Ti2WNbO8 (Pm, no. 6) (biaxially strained by -1.5% in the (001) plane, cell otherwise fixed) was studied in DFT (r2SCAN) (remark: doubtful), where its ΔE vs. the undeformed cell equals 8.312 meV/atom.
Within DFT (PBEsol), L12 FePd3 (ε_biax = +1.2% in the (001) plane) is found to have a V/N of 14 Å3/atom.
Within rev-vdW-DF2, Al3Rh (Pm-3m, no. 221) is found to have a density of electronic states g(E) within roughly 0.2 eV on either side of the Fermi level of 0.316 states/eV per atom, an average electron speed at the Fermi level of 6.281 10⁵ m/s, a Voigt–Reuss–Hill shear modulus of 43.00 GPa, an E_Hill of 116.7 GPa, an elastic tensor component C11 of 201.4 GPa and an elastic tensor component C12 of 102.9 GPa.
Within PET-OMat-S (machine-learned potential), Ti2RuCu (P21/m) (remark: without LO-TO splitting) is found to have an ω_max(Γ) of 279 1/cm.
Within DFT (r2SCAN), CuTi (R-3m, no. 166) (remark: without LO-TO splitting) is found to have an ω_max(Γ) of 250 1/cm.
Within DFT (PBE), SrCu2Ge2 (I4/mmm) is found to have a V/N of 19 Å3/atom.
Within WC, ZrGeO4 (P4/nbm, no. 125) is found to have a calculated bandgap energy of 3.5 eV.
Al3TiN4 (Pm, no. 6) was studied in DFT (PBE), where its density of electronic states g(E) within roughly 0.2 eV on either side of the Fermi level equals 0.326 states/eV per atom, its electron spin polarization in an energy window around E_F equals 84.66 % and its maximum site-projected spin moment equals 0.506 μB.